K2AgCl3 [P-3m1] by GW (G0W0 from LDA) → theoretical electronic band gap 5.0 eV
Cu2InAlO4 [C2/m] by mBJ (remark: doubtful) → hole effective mass (harmonic mean over directions) 3.784 mₑ
MgCd₃Zn₂Te₆ [P3m1], biaxial ε∥ = -1%, (0001) plane by PBEsol → ΔE vs. the undeformed cell 1.648 meV atom⁻¹, half-trace of the in-plane stress tensor (compression negative) -0.759 GPa
double perovskite Ba₂LiOsO₆, biaxial ε∥ = +0.75%, (111) plane by PET-OMat-S (machine-learned potential) → ΔE vs. the undeformed cell 0.779 meV atom⁻¹, half-trace of the in-plane stress tensor (compression negative) 1.227 GPa